DFT results

crystal; system; functional; remark; quadrupole coupling eQVzz/h of ⁶⁹Ga [MHz]; net spin on the atom (in its Voronoi cell) [electrons]
wurtzite GaN; nearest-neighbor F_{N}–P_{N} pair, charge +1, spin 1/2, about C1 symmetry, nucleus: Ga with 4 N at 1.94 to 1.95 Å, 3.14 Å from the atom with the most spin; PBEsol on HSE06 geometries; this charge is never the stable one; 4.92; 0.009